We ran RS-DDH on substitutional Hg on the Al site in Ca₃Al₃Si₂NbO₁₄ in P321 (1 out of 6) and found that its theoretical largest gap near E_F is 3.424 eV, its theoretical ε(lowest unoccupied) − ε(highest occupied) is 2.618 eV, its net μ_spin per cell is 1 Bohr magnetons and its maximum site-projected spin moment is 0.273 Bohr magnetons.
When GeCu₂O₄ in C2/c is calculated with LDA (remark: doubtful), the theoretical largest gap near E_F is 0.623 eV.
We ran TASK on Pb substituting for Tl in TlTaF6 in R-3 (1 in 4) and found that its theoretical largest gap near E_F is 5.352 eV and its theoretical ε(lowest unoccupied) − ε(highest occupied) is 0.000 eV.
We ran HISS on LaSc2BiO6 in Pmm2 and found that its theoretical largest gap near E_F is 5.032 eV and its theoretical ε(lowest unoccupied) − ε(highest occupied) is 5.032 eV.